Calculated properties

Formula  Symmetry  Case  Theory  Remark  Result
4H-silicon carbide  P63mc, hexagonal  rhodium interstitial, 4H polytype, charge +1, spin 1, about C3v symmetry, nucleus: C with 4 Si at 1.88 to 1.90 Å, 5.0 Å from the atom with the most spin, mean of 6 alike  HSE  the ground state is unsure  A_iso(¹³C) 3.17 MHz; axial component b of the carbon-13 hyperfine tensor (A∥ = a + 2b) 0.27 MHz; site spin magnetisation (Voronoi-cell integration) 0.005 electrons; s-projected spin magnetization within the atom's PAW sphere 0.001 electrons; atomic p spin population ρp (PAW sphere) 0.002 electrons
Si(CH3)2(OC(CH3)(CHC(CH3)(O)))* → acac* + Si(CH3)2* on Cu(111)  -  acac: acetylacetonate  harmonic transition-state theory on optB88-vdW//rev-vdW-DF2  the same calculation in rev-vdW-DF2 missed its lab check on barriers; no saddle was found on the path  lg(k_fwd/s⁻¹) at 200 °C 5.6; lg(k_fwd/s⁻¹) at 300 °C 7.2; lg(k_fwd/s⁻¹) at 400 °C 8.4; log10(k_rev/s⁻¹) at 300 °C, per site at unit coverages 12.2
baddeleyite (zirconia)  -  pair made of a silicon-on-zirconium substitution and a vacant oxygen site, charge +1, spin 1/2, on the O site with 3 Zr at a mean 2.09 Å, about C1 symmetry, nucleus: O with 3 Zr at 2.05 to 2.13 Å, 3.49 Å from the atom with the most spin  DD-PBE0 on HSE06 geometries  this charge is never the stable one  ¹⁷O isotropic hyperfine coupling constant -9.07 MHz; anisotropic part b of the ¹⁷O hyperfine interaction (A∥ = a_iso + 2b) -3.53 MHz; oxygen-17 quadrupole coupling constant (QCC) 0.75 MHz; site spin magnetisation (Voronoi-cell integration) 0.051 electrons
bromellite (beryllium oxide)  -  gold interstitial, using elemental reference phases for the atomic chemical potentials  HSE  a lower state may be missing; not checked against measurements  defect formation energy at mid-gap 12.38 eV; most stable charge state with the Fermi level at midgap 1 e; ΔEf(q = +4) with the Fermi energy at the VBM 4.99 eV; ΔEf(q = +3) with the Fermi energy at the VBM 5.02 eV; ΔEf(q = +2) with the Fermi energy at the VBM 5.88 eV; ΔEf(q = +1) with the Fermi energy at the VBM 7.60 eV
h-boron nitride  P63/mmc, hexagonal  pair made of a carbon-on-nitrogen substitution and a vacant boron site, at the measured lattice, charge -1, spin 1/2, about C1 symmetry, nucleus: N with 3 B at 1.44 to 1.47 Å, 2.79 Å from the atom with the most spin  PBEsol on HSE06 geometries  a lower, rearranged state exists  ¹⁴N isotropic hyperfine coupling constant 0.19 MHz; ¹⁴N dipolar HFCC A_dip (A∥ = A_iso + 2A_dip) 1.79 MHz; quadrupolar coupling constant CQ for nitrogen-14 -0.60 MHz; site spin magnetisation (Voronoi-cell integration) 0.033 electrons
Nb(CH3)3Cl2 + CH3OH → Nb(CH3O)(CH3)2Cl2 + CH4 (gas-phase protonolysis)  -  -  transition-state theory with Eckart tunneling on CCSD(T)//ωB97X-D3(BJ)  the same calculation in ωB97M-V missed its lab check on rates; its basis overbinds saddles with such heavy atoms, so the barrier is probably too low  log10 of the bimolecular rate constant in cm³/(molecule·s) at 100 °C (high-pressure limit) -18.7; log10 of the bimolecular rate constant in cm³/(molecule·s) at 200 °C (high-pressure limit) -17.9; log10 of the bimolecular rate constant in cm³/(molecule·s) at 300 °C (high-pressure limit) -17.3; log10 of the bimolecular rate constant in cm³/(molecule·s) at 400 °C (high-pressure limit) -16.9
amorphous Si3N4 with 4.3 NH2 and 4.3 NH per nm²  -  F atom (in a molecule with no bond to the surface; bonded to C; one of 6 alike) of intact adsorbed hexafluoroacetylacetone (enol), coverage 0.86 per nm²  HSE06 ΔSCF on r2SCAN+rVV10 geometries  not checked against measurements; one small patch, and a learned potential made the glass; the surface is metastable, as it has a lower form; at best metastable, as a reacted form is lower; less sure, as electrons probably drifted into a level that the hole pulls down  ΔEB(F 1s) vs. F bonded to C in gas-phase Hhfac, mean of 6 alike atoms -1.54 eV
zinc-blende Si0.5Ge0.5  -  pair made of the hydrogen interstitial and the oxygen interstitial, atomically ordered alloy, net magnetization 0 μB/cell (q = +1), 1 μB/cell (q = 0), metastable structure at q = +1  DD-r2SCAN  one charge is never the lowest (negative U); such values missed their lab check  Franck–Condon energy EFC in final charge state +1, from the ground-state geometry of initial charge state 0 0.75 eV; Franck–Condon energy EFC in final charge state 0, from the ground-state geometry of initial charge state +1 0.21 eV
substitutional Mo on the Ni sublattice at the Σ9 (221)/[1-10] STGB in CsCl-type NiAl  -  one segregated atom for every 0.74 nm² of boundary  RPBE  not checked against measurements  solute binding energy at the most stable site relative to a substitutional site in bulk NiAl, negative if bound -0.40 eV
fluorinated monoclinic ZrO2(-111), with 18.0 F per nm²  -  top Zr atom (originally bonded to 6 F; already out on the surface, 6.4 Å from its lattice site) carrying 3 acac (the surface has 3 F fewer), in a rebuilt form of the surface, 1.33 nm² cell  r2SCAN+rVV10  crowded by its periodic images; the surface has many rebuilt forms, and lower ones may exist; the surface is metastable, as it has a lower form  Bader net atomic charge (NAC) of Zr 2.79 e; total ligand charge from Bader analysis -1.75 e; outward displacement of the Zr atom -0.05 Å; minimum bond length of the Zr atom to the surface 2.12 Å; Nb(Zr–surface), remaining 2
hydroxylated α-cristobalite SiO2(101) (single silanols, 4.9 OH/nm²)  -  band of the antisymmetric C-H stretch of CH2 bonded to two C (2 modes per cell) at the reacting site after the step O-H* + Ir(MeCp)(chd) → O-Ir(chd)* + MeCpH (chd = 1,3-cyclohexadiene), supercell cross-section 1.6 nm²  r2SCAN+rVV10  not checked against measurements; the product may have lower forms  IR intensity per cell from the dynamic dipole normal to the surface 5.9 km/mol
bare MgO(100)  -  ordered monolayer of the amine C10H6F17N (R-NH2 → RNH2*, R = 1H,1H,2H,2H-perfluorodecyl), 3.25 molecules per nm², 2 per cell  BEEF-vdW on rev-vdW-DF2 geometries  not checked against measurements  ΔE_rxn per molecule (vs uncoated surface + gas, negative if favourable) -1.34 eV
O2 adsorbed on H-terminated Ge(110), with one H on each top Ge atom  -  coverage 0.74 per nm², reacted: split into OH (with H from the surface, on Ge) and O (on Ge), 1 O-O bond opened  HSE06-D3//r2SCAN+rVV10  not checked against measurements; other products may be lower  E_ads for reactive adsorption from the gas phase (negative if exothermic) -2.92 eV
rutile (titanium dioxide)  -  yttrium-on-titanium substitution, charge 0, spin 1/2, about C1 symmetry, nucleus: O with 3 Ti at 1.94 to 2.00 Å, 2.76 Å from the atom with the most spin  PBEsol on HSE06 geometries  the sign means little, as η is near 1  oxygen-17 quadrupole coupling constant (QCC) 0.90 MHz
conversion of the ring species cyclo[CH2CH2CH2CHCH]* to cyclo[CH2CH2CHCHCH]* with release of H* onto Ir(100)  -  -  harmonic transition-state theory on optB88-vdW//rev-vdW-DF2  the same calculation in rev-vdW-DF2 missed its lab check on barriers  lg(k_fwd/s⁻¹) at 200 °C 8.9; lg(k_fwd/s⁻¹) at 300 °C 9.6; lg(k_fwd/s⁻¹) at 400 °C 10.1; log10(k_rev/s⁻¹) at 300 °C, per site at unit coverages 5.7; log10 of the reactive sticking probability at 300 °C 0.0
gas-phase dissociation Pd(NH2)(hfac)⁺ → Pd(NH2) + hfac⁺ (rearranged)  -  hfac: hexafluoroacetylacetonato  ωB97M-V//ωB97X-D3(BJ)  not checked against measurements  dissociation energy at 0 K 4.60 eV
O vacancy in amorphous In–Ga–Zn–O with a cation ratio In:Ga:Zn of 3:1:1  -  model 6 (168 atoms/cell)  HSE06 + transition-state theory with r2SCAN prefactors  a learned potential made the glass; not checked against measurements  log₁₀ D_eff (cm² s⁻¹) at 100 °C, accounting for trapping in charge state 0, with the Fermi level at the conduction-band minimum -22.8; log₁₀ D_eff (cm² s⁻¹) at 200 °C, accounting for trapping in charge state 0, with the Fermi level at the conduction-band minimum -17.9
dissociation step Co(CH2CHCH2)(CO)3(a) → Co(CO)3(a) + CH2CHCH2(a) on the Si-terminated CoSi2(111) slab with extra Si preadsorbed at an areal density of 16.1 nm⁻²  -  cell cross-section 1.49 nm^2  rev-vdW-DF2  this method missed its lab check on clean surfaces' barriers; it binds differently on the clean surface; the clean surface's value is doubtful  transition-state energy relative to that on the clean surface, both referenced to the gas phase -0.07 eV
reaction Co(CH2CHCH2)(CO)3(g) + SiHCl3(g) → Co(SiCl3)(CO)3(g) + CH3CHCH2(g)  -  -  ωB97M-V//ωB97X-D3(BJ)  not checked against measurements; part of the path wasn't followed, so the barrier may be higher  singlet TS enthalpy relative to isolated reactants (T = 298 K) 64.5 kJ mol⁻¹
wurtzite gallium nitride  P63mc, hexagonal  pair made of a scandium-on-gallium substitution and the nitrogen self-interstitial, net charge -1 e  r²SCAN  such values missed their lab check  initial-state shift in N 1s core-electron binding energy (ΔCEBE) from its perfect-crystal value, for a single atom 1.0 Å from the defect center -1.31 eV; initial-state shift in N 1s core-electron binding energy (ΔCEBE) from its perfect-crystal value, for a single atom 1.5 Å from the defect center -0.67 eV; initial-state shift in N 1s core-electron binding energy (ΔCEBE) from its perfect-crystal value, for a single atom 2.3 Å from the defect center -1.23 eV; initial-state shift in N 1s core-electron binding energy (ΔCEBE) from its perfect-crystal value, for a single atom 2.5 Å from the defect center -0.89 eV; initial-state shift in N 1s core-electron binding energy (ΔCEBE) from its perfect-crystal value, for a single atom 2.9 Å from the defect center -1.08 eV; initial-state ΔEB(N 1s), defective minus perfect crystal, for a single atom 3.2 Å from the defect centre (lower signed value of 2 site types there) -0.87 eV
Zr(cyclo[CCHCHCHCH])CpCl2 adsorbed on Al-terminated D023-ZrAl3(110)  -  -  r2SCAN+rVV10//rev-vdW-DF2  the same calculation in rev-vdW-DF2 missed its lab check  formation energy taking Zr(s), CH4(g), HCl(g) and H2(g) as the reference states 6.64 eV
amorphous In-Ga-O with In:Ga = 1:5  -  O atom (bonded to 3 Ga; 2.69 Å from the defect) at an O vacancy with one H 3.0 Å away (charge -1; as H on metal; the missing O was bonded to 3 Ga; the metals nearest to the vacant site are Ga at 1.4 Å, Ga at 1.7 Å, Ga at 2.2 Å, Ga at 3.5 Å and Ga at 3.5 Å)  r²SCAN  not checked against measurements; a learned potential made the glass; metals trap two of the electrons, and in HSE06 such forms are almost never as stable as charge +1; includes a lasting rearrangement of the glass; without the cell's charged background, about 0.2 eV higher per unit of positive charge; with the core hole its sign may differ  initial-state O 1s binding energy relative to the average for oxygen in the defect-free film -0.02 eV; O 1s binding energy shift in the initial-state approximation, relative to the same atom without the defect -0.10 eV
Al(CH2CHCH2)(C2H5)2(ads) → Al(CH2CHCH2)(C2H5)(ads) + C2H5(ads) on Ni2Al3(10-11) with Al termination  -  -  rev-vdW-DF2  the barrier may be too low, as DFT didn't follow the whole path  stretched Al-C bond length in the TS geometry (bond breaking) 2.57 Å; absolute value of the transition-state imaginary frequency, frozen slab 48 cm⁻¹; net Bader charge on the adsorbate in the activated complex -2.24 e; ΔE_ZPE‡ for the forward reaction -0.02 eV
triniobium aluminide  Pm-3n, cubic  suspended (111)-oriented film, 0.49 nm in thickness,, 7-layer slab, Al-terminated on both sides  PBEsol on rescaled r2SCAN geometries  this method missed its lab check on elements' work functions  workfunction ϕ 3.83 eV